First-principles data

With r2SCAN, we obtain for V3NiPt4 [Pmmm] a states at the Fermi level per eV per atom of its element (V 3d) of 1.13, a states at the Fermi level per eV per atom of its element (Ni 3d) of 0.96 and a states at the Fermi level per eV per atom of its element (Pt 5d) of 0.35. With r2SCAN + SOC, we obtain for RbLiMoO4 [Cc] a r2SCAN gap with the coupling of 5.03 eV. Calculations on Ca₃Pt₇B₂ [R-3m] with r2SCAN yield a mean Bader charge (Ca) of 1.43 e, a mean Bader charge (Pt) of -0.71 e and a mean Bader charge (B) of 0.35 e. With r2SCAN, we obtain for VCrIr₂ [P4/mmm] a volume of 14 Å³ per atom. With r2SCAN, we obtain for HfTi₃C₂Sb₂ [P3m1] a band centre from the Fermi level (filled shells, Sb 5s) of -10.07 eV, an electrons per atom (filled shells, Sb 5p) of 3.5 and a band centre from the Fermi level (filled shells, Sb 5p) of -3.79 eV. Calculations on Pa₂ClF₈ [C2/m] with r2SCAN yield a calculated whole band gap of the insulating spin of 3.72 eV. With r2SCAN, we obtain for ScMgZn₂ [P6₃/mmc] a permittivity at 633 nm (ε1) of -0.79 and a permittivity at 633 nm (ε2) of 17. With r2SCAN+rVV10, we obtain for C₁₁H₁₃ClN₂O₅S [P-1] an electron density of states mass of 8.6 m_e, an effective density of conduction states at 300 K of 6.3e+20 per cm³, a distance to the next conduction band of 0.06 eV, a hole mass of 11 m_e, a hole density of states mass of 8.4 m_e and an effective density of valence states at 300 K of 6.1e+20 per cm³. With r2SCAN shifted to the HSE06 gap, we obtain for GdWO₄I [C2/m] a calculated onset above band gap of 0.60 eV, an onset of direct absorption at 10 per μm of 4.23 eV, a direct absorption at 589 nm of 0.00 per μm and an efficiency of an ideal solar cell 0.5 μm thick by direct absorption of 8.1 %. Calculations on Li2CeS3 [C2/c] with r2SCAN yield an energy above hull of 14 meV/atom, a cohesive energy of 4.44 eV/atom and a density of 3.42 g/cm³. Calculations on Cu₂Au₅Ga [I4/mmm] with r2SCAN yield a mean Bader basin volume (Cu) of 11.6 Å³, a mean Bader basin volume (Au) of 18.2 Å³ and a mean Bader basin volume (Ga) of 13.1 Å³. With r2SCAN+rVV10, we obtain for CsAgHfSe3 [P21/m] an electrons per atom (filled shells, Cs 5p) of 6.0, a band centre from the valence band top (filled shells, Cs 5p) of -8.78 eV, an electrons per atom (filled shells, Ag 4d) of 9.8, a band centre from the valence band top (filled shells, Ag 4d) of -4.23 eV, an electrons per atom (filled shells, Hf 5d) of 2.6 and an electrons per atom (filled shells, Se 4p) of 4.8. With r2SCAN, we obtain for BaMg₂ZnGe [I4mm] a mean Bader basin volume (Ba) of 28.4 Å³, a mean Bader basin volume (Mg) of 9.6 Å³, a mean Bader basin volume (Zn) of 36.7 Å³ and a mean Bader basin volume (Ge) of 41.6 Å³. With r2SCAN+rVV10, we obtain for Cu2InTe2S [Cc] a bulk modulus of 62 GPa. With r2SCAN, we obtain for VNi₁₅In₄ [P4/mmm] a net magnetic moment of 0.1 μB per atom. With r2SCAN, we obtain for SrAuZn2Sn [Imm2] a states at Fermi level with spin-orbit coupling of 0.41 per eV per atom. Calculations on CuTi5S10 [P-1] with r2SCAN yield a shear modulus of 34.1 GPa, a Young's modulus of 85.2 GPa, a Poisson ratio of 0.25, a density of 3.51 g/cm³, a hydrostatic bulk modulus of 52.0 GPa and a universal anisotropy index of 2.4. With r2SCAN, we obtain for Yb₂AlSi₂ [P4/mbm] a permittivity at 633 nm (ε1) of 3.6 and a permittivity at 633 nm (ε2) of 15. With r2SCAN shifted to the HSE06 gap, we obtain for LiY₃GeS₇ [P6₃] a refractive index at long wavelengths of 2.52, an electronic permittivity of 6.36, a refractive index at 589 nm of 2.66, a birefringence at long wavelengths of 0.039, a birefringence at 589 nm of 0.047 and a Abbe number of 14. Calculations on Er₃CuSnS₇ [P6₃] with r2SCAN yield a bulk over shear modulus of 2.13, a longitudinal sound speed of 4.27 km/s, a transverse sound speed of 2.29 km/s, a mean sound speed of 2.56 km/s, a Debye temperature of 277 K and a minimum lattice thermal conductivity of 0.65 W/(m K). With r2SCAN shifted to the HSE06 gap + SOC, we obtain for BiSc₃(BO₃)₄ [R32] an onset of direct absorption at 1 per μm of 4.23 eV, a calculated onset above band gap of 0.04 eV, an onset of direct absorption at 10 per μm of 4.38 eV, a direct absorption at 589 nm of 0.00 per μm and an efficiency of an ideal solar cell 0.5 μm thick by direct absorption of 0.0 %. With r2SCAN, we obtain for V₂MoAu [P4/mmm] (remark: metallic, and in good metals electrons carry most of the heat) a bulk over shear modulus of 2.13, a longitudinal sound speed of 5.26 km/s, a transverse sound speed of 2.83 km/s, a mean sound speed of 3.16 km/s, a Debye temperature of 381 K and a minimum lattice thermal conductivity of 1.0 W/(m K). With r2SCAN+rVV10, we obtain for CsRbAu₂ZrTe₄ [P2] a volume of 34 Å³ per atom. Calculations on Zr₂Pd₉Cu [P4/mmm] with r2SCAN yield a nearest neighbours (Pd–Cu) of 2.75 Å, a nearest neighbours (Pd–Pd) of 2.75 Å and a nearest neighbours (Zr–Pd) of 2.75 Å.